Simulation summary

According to r2SCAN meta-GGA, TiCoNiAl in P4222 has an average DOS within approximately ±0.4 eV of the Fermi level of 0.789 states/eV per atom, a Voigt–Reuss–Hill shear modulus of 60.70 GPa, a modulus of elasticity (Hill average) of 164.1 GPa, a C11 of 222.0 GPa, a C12 of 160.6 GPa and a C13 of 169.5 GPa.